Calculated properties

extra C atom at an interstitial site near the amorphous HfO₂/amorphous InGaZn₄O₇ interface, 4.3 Å into the amorphous HfO2 from interface 1, bonded to 3 O at charge +4, bonded to 1 Hf + 2 O at charge +2 by HISS (remark: one site in one model; one charge is only metastable; includes a wider rearrangement of the stack; not converged with the cell's size; the same calculation in HSE06 missed its lab check) -> transition level above valence band of amorphous InGaZn4O7 (+4/+3) 4.66 eV, transition level above valence band of amorphous InGaZn4O7 (+4/+2) 3.77 eV